First-principles data

hydroxylated monoclinic HfO$_2$($\bar{1}$11), with 2.3 terminal OH and 2.3 bridging OH per nm², reaction O-H* + TaF5 → O-TaF4* + HF (first ligand exchange), 1.31 nm² supercell by r2SCAN+rVV10 -> highest occupied level of the slab relative to the vacuum level before the reaction -7.02 eV, slab LUMO energy relative to vacuum before the reaction step -2.18 eV, highest occupied orbital energy E$_{HOMO}$ of the reacted slab (vacuum level at zero, any gaseous product desorbed) -7.55 eV, slab LUMO energy relative to vacuum after the reaction step (any gaseous product removed) -2.96 eV
amorphous In-Ga-Zn oxide (In:Ga:Zn = 2:1:3), O atom (neighbours Ga at 1.88 Å (which has 5 O), Zn at 2.02 Å (5 O), In at 2.21 Å (6 O), In at 2.38 Å (4 O); 3.44 Å from the defect) at an O vacancy (charge 0; the missing O was bonded to 1 In, 1 Ga and 2 Zn; nearest metals Zn at 1.7 Å, In at 1.7 Å, Ga at 2.0 Å, Zn at 2.4 Å and Zn at 3.5 Å), 1 eV broadening, energy scale calibrated to ZnO's measured peak by r2SCAN with half a core hole (remark: such values missed their lab check; a learned potential made the glass; it may ionize in a larger cell; includes a lasting rearrangement of the glass) -> oxygen K-edge XAS onset (0.25 Mb cross-section threshold) 531.75 eV, O K-edge XAS centroid (528–548 eV) 538.56 eV, E$_{peak}$ (O K-edge XAS, peak 1 of 3) 534.3 eV, position of the 2nd of 3 oxygen K-edge absorption peaks 537.7 eV, E$_{peak}$ (O K-edge absorption, peak 3 of 3) 546.0 eV
single bismuth adatom supported on monolayer SnS$_2$ in the 1T phase, unreacted with the surface by rev-vdW-DF2 (remark: the same calculation in r2SCAN+rVV10 missed its lab check; the intact adatom is only metastable) -> −E$_{ads}$, relative to the free atom (positive for stable adsorption) 1.41 eV
Ta$_5$N$_6$ (P6$_3$/mcm), C trapped at a vacancy of N, C neighbors: 5 Ta + 1 N, incl. vacancy formation energy, μ(C) = μ(diamond), μ(N) = μ(elemental N) by r2SCAN+rVV10 on rescaled r2SCAN geometries (remark: not checked against measurements; the real crystal is probably full of vacancies, unlike this ideal one) -> solution energy without ZPE correction 1.16 eV
H-terminated Ge(100)-(2×1) (one H per dimer atom), etch step (*Ge)2(*GeH)Ge(OH) + HF(g) → (*Ge)(*GeH)GeF(OH) + *GeH (HF breaking the Ge-Ge back bond), 1.28 nm² surface cell by r2SCAN+rVV10 (remark: not checked against measurements) -> reactant adsorption energy (negative if bound) -0.68 eV, reaction energy from separated reactants to product 0.02 eV
amorphous indium zinc oxide with an atomic In:Zn ratio of 2:1, In atom (bonded to 4 O; to 5 O without the defect; 2.56 Å from the defect) at an O vacancy (charge +2; the missing O was bonded to 3 In and 1 Zn; nearest metals In at 2.0 Å, Zn at 2.4 Å, In at 2.5 Å, In at 2.6 Å and Zn at 3.2 Å) by DFT (r2SCAN) (remark: such values missed their lab check, which had only other elements; a learned potential made the glass) -> ¹¹⁵In quadrupolar coupling constant C_Q 246 MHz, quadrupole asymmetry parameter η 0.81
wurtzite AlN (P63mc), interstitial H next to interstitial N, charge +1, C1 symmetry, local vibrational mode: the highest of 4, mainly a stretch of N-H by DFT (r2SCAN) -> harmonic vibrational wavenumber 3171 cm^-1, harmonic frequency with the defect's H replaced by D 2312 cm^-1, ν̃_harm (¹⁴N → ¹⁵N at the defect's N) 3164 cm^-1
wet-etch step in which aqueous OH⁻ breaks the Ge-Si bond of the SiGe cluster model Ge(SiH$_3$)(OH)$_2$-SiH$_3$, 6 added explicit waters, c(etchant) = 1 mol/L, along the associative path by PBE0-D3(BJ)/SMD//B3LYP-D4 (remark: this method missed its lab check; ωB97M-V's barriers for Ge and SiGe are far above those from measured etch rates) -> overall free-energy barrier ΔG‡ (25 °C, largest climb from the reactants or any earlier minimum) 75.5 kJ mol⁻¹, decadic logarithm of the Eyring–Polanyi rate per bond in s⁻¹ at 25 °C with etchant at 1 mol dm⁻³ -0.4
the reaction Ru(chd)(CO)3* → Ru(cyclo[CH2CHCHCHCHCH])(CO)3* + H* on Ru(10-15), chd: 1,3-cyclohexadiene by harmonic transition-state theory on rev-vdW-DF2 (remark: this method missed its lab check on barriers; an adsorbate's ring lies on the surface, and has nearly left its metal; the barrier may be far too high, as the path may not begin at the reactant's lowest pose; it probably has a faster way to split) -> lg(k$_{rev}$/s⁻¹) at 300 °C, site-normalised, unit coverages -5.6
Al(CH$_3$)$_2$/Al-terminated θ-CuAl$_2$(001) with 2.2 dmap nm⁻² preadsorbed, 1.83 nm² cell, dmap: 1-dimethylamino-2-propoxide by optB88-vdW//rev-vdW-DF2 (remark: the same calculation in rev-vdW-DF2 missed its lab check on clean surfaces; the surface itself rearranges) -> E$_{form}$ (ref. Al(s), CH$_4$(g), H$_2$(g)) 0.57 eV
excess oxygen atom in a-Pd$_{80}$Si$_{20}$, avg. across cells by DFT (r2SCAN) (remark: not checked against measurements; a learned potential made the glass) -> zero-point correction to the solution energy at the most stable site (from triplet O2 gas) 0.02 eV, zero-point correction to the activation energy of permeation (from triplet O2 gas) 0.00 eV, ZPVE correction to the diffusion activation energy -0.02 eV
amorphous indium gallium oxide with an atomic In:Ga ratio of 2:1, O atom (of a hydroxyl; neighbours In at 2.15 Å (which has 5 O), In at 2.38 Å (4 O); H at 0.968 Å; 0.97 Å from the defect) at interstitial H (charge -1; as a hydroxyl; nearest metals In at 2.8 Å, In at 2.8 Å, In at 3.0 Å, In at 3.0 Å and In at 3.2 Å) by LAK on r2SCAN geometries (remark: such values missed their lab check; a learned potential made the glass; metals trap two of the electrons, and in HSE06 such forms are almost never as stable as charge +1; includes a lasting rearrangement of the glass) -> C_Q(¹⁷O) -6.64 MHz, quadrupole asymmetry parameter η 0.43
amorphous Al2O3 on amorphous InGa3Zn2O8, Zn atom (bonded to 4 O at 1.89 to 2.10 Å; 1.3 Å from the defect's centre; 2.1 Å into the amorphous InGa3Zn2O8 from the interface) at a Ga vacancy with added H (charge -2; 1.6 Å into the amorphous InGa3Zn2O8 from the interface) in a stack by HSE06 ΔSCF (remark: atoms' shifts narrowly missed their lab check; one small model of the interface; includes a wider rearrangement of the stack; atoms move off their sites) -> Zn 2p core-level shift with respect to the mean binding energy in the interior of a-InGa$_3$Zn$_2$O$_8$ without the defect -0.87 eV
a-In–Ga–Zn–O with cation ratio In:Ga:Zn = 1:2:1, O atom (bonded to 2 Ga and 1 Zn; 2.71 Å from the defect) at interstitial H (charge -1; as H on metal; nearest metals Ga at 1.6 Å, Zn at 2.6 Å, Ga at 2.8 Å, Zn at 2.9 Å and In at 3.0 Å) by LAK on r2SCAN geometries (remark: such values missed their lab check; a learned potential made the glass; usually not the lowest form at this charge; includes a lasting rearrangement of the glass) -> C_Q(¹⁷O) 4.40 MHz
Hf atom inserted into amorphous TaB$_2$, initially placed in the largest voids and relaxed, averaged over sites by RPBE on r2SCAN geometries (remark: the same calculation in r2SCAN missed its lab check; a learned potential made the glass; other atoms move most in some hops; some hops don't start from their lowest state; the glass settled further at some sites; single hops understate the barrier to diffusion) -> lowest single-hop migration barrier 2.95 eV, solution energy at the saddle point of the lowest-barrier hop, relative to bulk Hf 2.58 eV
reaction Ir(cod)(Cp)* → Ir(cyclo[CCHCHCHCH])(cod)* + H* on Ir(211) precovered with 5.5 H per nm², 1.82 nm² cell, cod: 1,5-cyclooctadiene by RPBE//rev-vdW-DF2 (remark: the barrier may be far too high, as the path may not begin at the reactant's lowest pose) -> apparent activation energy relative to the gas-phase reactant 1.12 eV
the aqueous oxidation of the Si-Si bond of SiH2(SiH3)-SiH3 (a cluster model of silicon) by H2O2, 2 further explicit waters, etchant at 1 mol/L, multistep oxidation by ωB97M-V/SMD//B3LYP-D4 (remark: this method missed its lab check) -> reactant complex (RC) electronic energy relative to infinitely separated reactants -17.9 kJ mol⁻¹, electronic energy of the Si–O bond-forming first transition state with respect to the separated reactants 73.4 kJ mol⁻¹, ΔE$_{INT}$ with the bond unbroken vs. separated reactants 67.3 kJ mol⁻¹, electronic energy of the second transition state relative to the separated reactants (Si-O forms, Si-Si breaks and O-O breaks) 73.8 kJ/mol, ΔE$_{elec}$ of the product complex vs. separated reactants -515.5 kJ mol⁻¹
antimonselite (Sb$_2$Se$_3$), C$_{i}$ center, at the chemical-potential limit giving the lowest formation energy, Δμ(C) = 0 eV (elemental reference) by r2SCAN+rVV10 with HSE06 band edges (remark: a lower state may be missing; not checked against measurements) -> defect formation energy at the valence band maximum (q = -2) 4.59 eV, formation energy with the Fermi level at midgap 3.18 eV
HfB$_2$ (P6/mmm), tungsten interstitial migration by RPBE on r2SCAN geometries (remark: not checked against measurements) -> energy cost of the true interstitial over the most stable form, where it replaces a host atom on its site 0.77 eV
aqueous SiH$_2$(GeH$_3$)-GeH$_3$ + F⁻ reaction (Si–Ge cleavage, SiGe cluster model), A-type (associative) path, +1 explicit H2O, 1 M etchant by r2SCAN-D4/SMD//B3LYP-D4 (remark: this method missed its lab check; with so few waters the barrier may be far off; ωB97M-V's barriers for Ge and SiGe are far above those from measured etch rates) -> overall free-energy barrier ΔG‡ (25 °C, largest climb from the reactants or any earlier minimum) 34.8 kJ mol⁻¹, decadic logarithm of the Eyring–Polanyi rate per bond in s⁻¹ at 25 °C with etchant at 1 mol dm⁻³ 6.7
low quartz (SiO$_2$), B$_{i}$ center, M$_{tot}$ = 1 μ_B at q = +2, M$_{tot}$ = 0 μ_B at q = +1, metastable state at q = +2 by HISS (remark: one charge is never the lowest (negative U); such values missed their lab check) -> emission bandwidth at 0 K for electron capture by a center of charge +2 0.80 eV
amorphous indium gallium oxide with an atomic In:Ga ratio of 1:2, O atom (bonded to 3 Ga at 1.81 to 1.91 Å), melt-quench model no. 7, without defects by r2SCAN with semicore states (remark: such values missed their lab check; a learned potential made the glass) -> C_Q(¹⁷O) 4.76 MHz
C-type Y$_2$O$_3$, O$_{i}$-Hf$_{Y}$ complex, charge -1, C1 symmetry, local vibrational mode: the highest of 3, mainly a stretch of Hf-O by RPBE at r2SCAN's lattice (remark: its lab check passed, but had no case like this) -> harmonic vibrational wavenumber 669 cm^-1
unfunctionalized ZrN(100), ordered monolayer of the thiol C8H18S (R-SH → RS* + ½ H2, R = octyl) by rev-vdW-DF2 (remark: not checked against measurements; a small difference, which magnifies errors) -> ΔE per added molecule (3.18 → 3.82 molecules/nm², ΔE < 0 favorable) -2.7 eV, ΔE per added molecule (3.82 → 4.77 molecules/nm², ΔE < 0 favorable) -2.3 eV
ZrHfO$_4$ (Pc), H$_{i}$-La$_{Zr}$ complex, polar orthorhombic phase, Hf and Zr in alternate (001) planes, charge -1, spin 1/2, about C1 symmetry, nucleus: H with 1 O at 0.97 Å, 1 Hf at 2.36 Å, 1 Zr at 2.43 Å and 1 La at 2.94 Å, part of the defect, 2.43 Å from the atom with the most spin by hybrid DFT (HSE06) (remark: this charge is never the stable one) -> isotropic component of the ¹H hyperfine tensor 4.85 MHz, electron–nuclear dipolar coupling A$_{dip}$ of ¹H (A∥ = A$_{iso}$ + 2A_dip) 2.47 MHz, Voronoi spin population of the atom 0.006 electrons, s-orbital spin population in the atom's PAW sphere 0.001 electrons
bare W(110), reaction WCl5 → WCl4* + Cl* (dissociative adsorption), 1.13 nm² cell by r2SCAN+rVV10 (remark: this method missed its lab check on barriers; a barrierless path may exist; a lower path may exist) -> activation barrier relative to the adsorbed state 0.31 eV, transition-state energy relative to the separated reactants -5.83 eV, reverse activation energy 0.62 eV
silicon (111) surface, initially bare with a (2×2) adatom and rest-atom structure, with 10.4 × 10¹⁴ I atoms/cm² adsorbed, removal of one surface atom as SiI4(g), 1.53 nm² surface cell by HSE06//r2SCAN+rVV10 (remark: not checked against measurements; a rebuilt layer, which a real surface needn't reach; an upper bound) -> removal energy of the most easily removed site found, with surface species providing any ligands -0.25 eV
CH$_3$NH* dissociation to CH$_2$NH* and H* on Mo/Si-terminated t-MoSi$_2$(110) by harmonic transition-state theory on rev-vdW-DF2 (remark: this method missed its lab check on barriers) -> log10(k$_f$/s⁻¹) at 200 °C 4.3, log10(k$_f$/s⁻¹) at 300 °C 5.7, log10(k$_f$/s⁻¹) at 400 °C 6.7, lg(k$_{rev}$/s⁻¹) at 300 °C, site-normalised, unit coverages 4.1
threefold-coordinated As with a dangling bond, bonded to one As, one Ga and one In, near the interface of Al$_2$O$_3$ on the As-terminated In$_{0.5}$Ga$_{0.5}$As(001) surface, 1.4 Å into the In0.5Ga0.5As from interface 2, the lower As-terminated (001) face of In0.5Ga0.5As against Al2O3, total charge 0, reaction: As-F + H2O → As-OH + HF by DFT (r2SCAN) (remark: one path at one site in one model; the end was held apart, and is no minimum; the top is that of another move than the named bonds'; more than one step, with one saddle converged; the path dips below its end; the end differs between HSE06 and r2SCAN; only H's modes are counted, with one too many at the saddle; not checked against measurements) -> zero-point energy correction to the forward activation energy, with hydrogen -0.009 eV, ΔZPE of the forward barrier for D -0.007 eV, ΔZPE of the reverse barrier with hydrogen 0.046 eV, ΔE$_{ZPE}$,rev (D) 0.033 eV, ZPE correction to the reaction energy (H) -0.056 eV, ΔE$_{ZPE}$ (reaction, D) -0.039 eV
a shorted capacitor of tetragonal (P4mm) PbZr0.5Ti0.5O3 (001) between V(001) electrodes, 17 cation planes thick, ending in (Zr,Ti)O2, ordered alloy, bcc V strained to fit the film, abrupt single-domain model, at the interface that the polarization points away from by r2SCAN+rVV10 (remark: not checked against measurements; the electrode is strained by up to 5.3%) -> areal density of O(film)–V(electrode) contacts 12.6 per nm², shortest contact distance between film O and electrode V atoms 1.91 angstrom, average O(film)–V(electrode) contact distance 1.92 angstrom, areal density of Ti(film)–V(electrode) contacts 12.6 per nm², shortest contact distance between film Ti and electrode V atoms 3.05 angstrom, average Ti(film)–V(electrode) contact distance 3.06 angstrom
C (Fd-3m), Se on C's site, charge -1, spin 1/2, about Cs symmetry, nucleus: Se with 4 C at 1.84 to 1.87 Å, part of the defect and with the most spin by DD-PBE0 on HSE06 geometries (remark: this charge is never the stable one; probably depends on the cell's size; the isotropic part lacks core polarization) -> selenium-77 isotropic hfcc -20.1 MHz, anisotropic ⁷⁷Se hyperfine coupling constant b (A∥ = a + 2b) 123 MHz
amorphous Ga-Zn oxide (Ga:Zn = 1:2), O atom (bonded to 1 Ga and 2 Zn at 1.82 to 1.94 Å), defect-free, quenched sample 3 by LAK on r2SCAN geometries (remark: such values missed their lab check; a learned potential made the glass) -> C_Q(¹⁷O) 2.96 MHz